Simulation summary

[r2SCAN+rVV10] a free-standing (001) film of 6 cation layers cut from polar orthorhombic (Pca21) ZrO2, polar axis c, with 2 HCl taken up on each face per 27 Å² cell, faces named by its polarization as cut (remark: not checked against measurements; the film left that phase as it relaxed, and what it became depends on the search): excess stress per face along the cell's 5.06 Å edge (positive if tensile) = -1.79 N/m, excess stress per face perpendicular to the cell's 5.06 Å edge (positive if tensile) = -1.67 N/m, magnitude of the shear excess stress per face along the cell's 5.06 Å edge = 0.03 N/m
[r2SCAN+rVV10] free-standing (001) slab of tetragonal (P42/nmc) Hf0.5Zr0.5O2 with 8 cation layers, planes indexed in a 3.6 × 3.6 × 5.2 Å lattice, alternating hafnium and zirconium planes, 2 F replacing oxygen at each of 2 site(s) per 26 Å² per face (remark: not checked against measurements; the film left that phase as it relaxed, and what it became depends on the search): excess stress per face along the cell's 5.06 Å edge (positive if tensile) = 0.98 N/m, excess stress per face perpendicular to the cell's 5.06 Å edge (positive if tensile) = -5.52 N/m, magnitude of the shear excess stress per face along the cell's 5.06 Å edge = 0.02 N/m